Calculated properties

[DFT-LDA] CoAgSn₆ (R3̄): average DOS within approximately ±0.2 eV of the Fermi level = 0.495 states/eV per atom
[DFT-LDA] PtPd₆Cu (P4/mmm): average DOS within approximately ±0.2 eV of the Fermi level = 1.738 states/eV per atom